First-principles data

Calculations on the band of the rock of CH2 bonded to two C (mixed with the skeletal bend at Ir bonded to four C and two O; Ir-C stretch of CH bonded to two C and Ir; the 5th highest in wavenumber of 5 such; one mode per cell) at the reacting site after the step O-H* + Ir(EtCp)(cod) → O-Ir(cod)* + EtCpH (cod = 1,5-cyclooctadiene) on α-cristobalite SiO2(101) with 4.9 single silanols per nm² (1.6 nm² cell) with rev-vdW-DF2 (remark: not checked against measurements; the product may have lower forms; less sure, as it couples to atoms that were held) yield an IR band intensity per simulation cell (electric field along the surface normal) of 0.5 km/mol.